transition-state theory on rev-vdW-DF2//r2SCAN+rVV10 gives the reaction CoCp2 → C10H9Co* + H* (by C-H scission; CoCp2 = bis(cyclopentadienyl)cobalt) on bare Cu(111) (0.88 nm² cell, gas at 10 Pa) (remark: this method missed its lab check on sticking probabilities) a Arrhenius activation energy of the reaction from the adsorbed state (250 °C) of 0.92 eV, a log10 of the rate constant of the reaction from the adsorbed state in s⁻¹ (250 °C) of 2.9, a log10 of the reverse rate constant in s⁻¹ (250 °C) of 5.6 and a log10 of the reaction probability per collision (250 °C) of -4.9.
r2SCAN+rVV10 predicts that MoO2Cl2 adsorbed on a full inhibitor layer of 3-hexyne (bound by hexyne + H* → C6H11*; 2.7 per nm²) on amorphous TiO$_{2}$ with 4.1 OH/nm² (1.46 nm² supercell) (remark: not checked against measurements; one patch of a glass that a learned potential made) has a molecular adsorption energy (negative if bound) of -0.75 eV.
rev-vdW-DF2 predicts that an antiparallel bilayer of GaS on H-MoTe2 sliding from AbA BaaB to AbA CbbC stacking (stacking listed bottom to top, anions in uppercase, layers strained to a common in-plane lattice constant) (remark: not checked against measurements) has a lattice constant of 3.561 Å, a change in the electrostatic potential step (vacuum above minus below) of 4.5 mV and a switchable 2D polarization (half the magnitude of the change in the vertical dipole per area) of 0.020 pC/m.
binary-encounter-Bethe (BEB) theory on Hartree-Fock orbitals with an ωB97M-V threshold predicts that gaseous B(allyl)Me2 (name: (allyl)dimethylborane) (remark: not checked against measurements) has a peak total electron-impact ionization cross section of 15.1 Å² and an electron energy at the peak of the ionization cross section of 74 eV.
HSE06 on r2SCAN+rVV10 geometries gives the antipolar Pbca phase of Hf$_{0.5}$Zr$_{0.5}$O$_{2}$ (ε$_{xx}$ = ε$_{yy}$ = +3% referred to the polar phase's (111) plane, this phase's own lowest-energy orientation, one SQS realization, Hf$_{16}$Zr$_{16}$O$_{64}$) (remark: not checked against measurements) a calculated band gap of 5.42 eV.
r2SCAN gives an In atom (bonded to 5 O at 2.02 to 2.55 Å) in InGaZnO$_{4}$ (amorphous) (quenched structure 3, no defects) (remark: such values missed their lab check, which had only other elements; a learned potential made the glass) a quadrupole coupling C_Q of ¹¹⁵In of -122 MHz and a field-gradient asymmetry η of 0.50.
PBEsol predicts that the band of the symmetric C-H stretch of CH3 bonded to Si (12 modes per cell) on SiO$_{2}$(101) (α-cristobalite) terminated by 2.4 OH and 2.4 trimethylsilyloxy groups per nm² (cell area 1.6 nm²) (remark: one of several forms of this termination) has a mean length of the stretching bonds of 1.104 Å.
r2SCAN predicts that v$_{\mathrm{In}}$-mediated Fe$_{\mathrm{In}}$ diffusion in bixbyite In$_{2}$O$_{3}$ (path: the lowest for long-range travel, charge -3) (remark: a rival form or path lies close; the supercell may bias an open shell's anisotropy; not checked against measurements) has a slope of the migration barrier with tensile biaxial strain in the (001) plane (minimum over orientations) of -56 meV/%, a slope of the migration barrier with tensile biaxial strain in the (001) plane (maximum over orientations) of 92 meV/%, a slope of the migration barrier with tensile strain under uniaxial stress along [110] (minimum over orientations) of -43 meV/% and a slope of the migration barrier with tensile strain under uniaxial stress along [110] (maximum over orientations) of 95 meV/%.
TASK gives oxygen vacancy with incorporated nitrogen near the interface of amorphous SiO$_{2}$ on amorphous InGaZnO$_{4}$, model 2 (at a depth of 0.5 Å in amorphous SiO$_{2}$ from interface 2) (remark: one site in one model; includes a wider rearrangement of the stack; the same calculation in HSE06 missed its lab check) a transition level above valence band of amorphous InGaZnO4 (+3/+2) of 0.74 eV and a transition level above valence band of amorphous InGaZnO4 (0/-1) of 1.38 eV.
detailed balance with unit sticking on optB88-vdW//rev-vdW-DF2 predicts that CH$_{3}$NCCH$_{2}$/Ru(10-11) (remark: the same calculation in rev-vdW-DF2 missed its lab check on binding energies) has a log10 of the desorption rate constant in s⁻¹ (200 °C) of -16.5, a log10 of the desorption rate constant in s⁻¹ (300 °C) of -10.4 and a log10 of the desorption rate constant in s⁻¹ (400 °C) of -6.0.
r2SCAN-D4//ωB97X-D3(BJ) gives the gas-phase dissociative ionization e⁻ + SnCl2(NMe2) → SnCl(NMe2)⁺ + Cl + 2 e⁻ (remark: not checked against measurements; a structure keeps a stray imaginary mode) a thermochemical threshold energy at 0 K of 10.17 eV.
HSE06-D3(BJ)//r2SCAN+rVV10 predicts that the reaction Cl* + MoOCl4 → MoOCl5* (bound by one of its O in the place of that Cl) on chlorinated monoclinic HfO$_{2}$(-111) slab with a terminal Cl density of 2.3 nm⁻² and a bridging Cl density of 6.9 nm⁻² (1.31 nm² supercell) (remark: not checked against measurements; includes the strain of a crowded layer) has a reaction energy (from the separated reactants to the adsorbed products) of -0.17 eV.